At the r2SCAN level, Fe3Co2 in #12 ((001) biaxial strain, ε = +2.4%) shows a longest Fe–X distance (X = first-shell neighbor) of 2.530 angstrom and a strain perpendicular to the (001) plane of -1.214 %.
According to HSE06, Fe2RuOsP8 in #12 (+2% [001] uniaxial strain) has a longest Fe–X distance (X = first-shell neighbor) of 2.275 angstrom and a mean transverse normal strain of -0.308 %.
According to r2SCAN, Sr3Fe2O5 in Immm (at 6 GPa) has a longest Fe–X distance (X = first-shell neighbor) of 1.958 angstrom and a relative volume change of -5.471 %.